DFT results

Y4PdIn (F-43m, cubic) by DFT (r2SCAN) -> average Bader charge of Y 1.15 e, average Bader charge of Pd -2.63 e, average Bader charge of In -1.79 e
LaY6Te8 (Fm-3m, cubic) by r²SCAN+rVV10 -> average Bader charge of La 1.54 e, average Bader charge of Y 1.69 e, average Bader charge of Te -1.46 e
Y2IrO6 (P42/mnm) by DFT (r2SCAN) -> average Bader charge of Y 2.27 e, average Bader charge of Ir 2.36 e, average Bader charge of O -1.15 e
Cs4CdCl6 (R-3c, rhombohedral) by r²SCAN+rVV10 -> average Bader charge of Cs 0.86 e, average Bader charge of Cd 1.20 e, average Bader charge of Cl -0.77 e
DyVO4 (I41/a) by DFT (r2SCAN) -> average Bader charge of Dy 2.29 e, average Bader charge of V 2.31 e, average Bader charge of O -1.15 e
Rb2Cr4O13 (P21/c, monoclinic) by DFT (r2SCAN) -> average Bader charge of Rb 0.92 e, average Bader charge of Cr 2.18 e, average Bader charge of O -0.81 e
NbCoAl2 (P4/mmm, tetragonal) by DFT (r2SCAN) -> average Bader charge of Nb 0.06 e, average Bader charge of Co -2.41 e, average Bader charge of Al 1.17 e
ScHfAs2 (R-3m) by DFT (r2SCAN) -> average Bader charge of Sc 1.63 e, average Bader charge of Hf 1.79 e, average Bader charge of As -1.71 e
BaPd2Ge (Cmcm) by DFT (r2SCAN) -> average Bader charge of Ba 1.26 e, average Bader charge of Pd -0.61 e, average Bader charge of Ge -0.05 e
Zr2Pd4Pt (C2/m, monoclinic) by DFT (r2SCAN) -> average Bader charge of Zr 1.76 e, average Bader charge of Pd -0.65 e, average Bader charge of Pt -0.92 e
Zn2V4O9 (P-1, triclinic) by r²SCAN+U -> average Bader charge of Zn 1.39 e, average Bader charge of V 2.07 e, average Bader charge of O -1.23 e
V3O7 (P21) by r²SCAN+U -> average Bader charge of V 2.33 e, average Bader charge of O -1.00 e
CuPd2Se2 (Ibam, orthorhombic) by DFT (r2SCAN) -> average Bader charge of Cu 0.35 e, average Bader charge of Pd 0.12 e, average Bader charge of Se -0.29 e
La4N3 (R-3m, rhombohedral) by r²SCAN+rVV10 -> average Bader charge of La 1.40 e, average Bader charge of N -1.82 e
SrRhZn2 (R-3m, rhombohedral) by DFT (r2SCAN) -> average Bader charge of Sr 1.39 e, average Bader charge of Rh -1.15 e, average Bader charge of Zn -0.12 e
MnRu3Ir12 (P4/mmm, tetragonal) by DFT (r2SCAN) -> average Bader charge of Mn 1.02 e, average Bader charge of Ru 0.38 e, average Bader charge of Ir -0.18 e
CsCuCrTeSe2 (P21/m, monoclinic) by r²SCAN+rVV10 -> average Bader charge of Cs 0.78 e, average Bader charge of Cu 0.26 e, average Bader charge of Cr 1.23 e, average Bader charge of Te -0.48 e, average Bader charge of Se -0.89 e
Tl3SiTe3 (P-1, triclinic) by r²SCAN+rVV10 -> average Bader charge of Tl 0.44 e, average Bader charge of Si 0.71 e, average Bader charge of Te -0.68 e
TlHgRhF6 (P312, trigonal) by DFT (r2SCAN) -> average Bader charge of Tl 0.95 e, average Bader charge of Hg 1.29 e, average Bader charge of Rh 1.68 e, average Bader charge of F -0.65 e
C16H10F8I2O3S (P-1, triclinic) by r²SCAN+rVV10 -> average Bader charge of C 0.35 e, average Bader charge of H 0.18 e, average Bader charge of O -1.24 e, average Bader charge of S 1.18 e, average Bader charge of I 0.27 e, average Bader charge of F -0.68 e
NbRu6In5 (Cmmm) by DFT (r2SCAN) -> average Bader charge of Nb 1.37 e, average Bader charge of Ru -0.68 e, average Bader charge of In 0.54 e
La5Y2In4 (P2/m, monoclinic) by DFT (r2SCAN) -> average Bader charge of La 0.80 e, average Bader charge of Y 1.23 e, average Bader charge of In -1.61 e
Rb2NiIO6 (C2/m) by DFT (r2SCAN) -> average Bader charge of Rb 0.90 e, average Bader charge of Ni 1.36 e, average Bader charge of I 3.49 e, average Bader charge of O -1.11 e
Au2ZnIn2 (Pmmn) by DFT (r2SCAN) -> average Bader charge of Au -0.91 e, average Bader charge of Zn 0.51 e, average Bader charge of In 0.65 e
YPd8Pt4 (I4/mmm, tetragonal) by DFT (r2SCAN) -> average Bader charge of Y 1.96 e, average Bader charge of Pd -0.08 e, average Bader charge of Pt -0.33 e
MgCd5P2Cl6 (P-3m1) by r²SCAN+rVV10 -> average Bader charge of Mg 1.75 e, average Bader charge of Cd 0.85 e, average Bader charge of P -0.73 e, average Bader charge of Cl -0.75 e
C13H16N4OS (P-1, triclinic) by r²SCAN+rVV10 -> average Bader charge of C 0.22 e, average Bader charge of H 0.11 e, average Bader charge of O -1.21 e, average Bader charge of N -0.84 e, average Bader charge of S -0.03 e
Ra3Al2Ge2 (Immm, orthorhombic) by DFT (r2SCAN) -> average Bader charge of Ra 1.16 e, average Bader charge of Al 0.31 e, average Bader charge of Ge -2.05 e
Tl2Bi8S13 (C2/m, monoclinic) by r²SCAN+rVV10 -> average Bader charge of Tl 0.65 e, average Bader charge of Bi 1.35 e, average Bader charge of S -0.93 e
C8H20CdI4N2 (P2/c, monoclinic) by r²SCAN+rVV10 -> average Bader charge of N -1.04 e, average Bader charge of H 0.09 e, average Bader charge of Cd 0.80 e, average Bader charge of C 0.23 e, average Bader charge of I -0.58 e
Ti4ZnGeN2 (P-6m2) by DFT (r2SCAN) -> average Bader charge of Ti 1.46 e, average Bader charge of Zn -0.95 e, average Bader charge of Ge -1.08 e, average Bader charge of N -1.91 e
Fe3NiB2 (Fmm2, orthorhombic) by DFT (r2SCAN) -> average Bader charge of Fe 0.40 e, average Bader charge of Ni -0.06 e, average Bader charge of B -0.57 e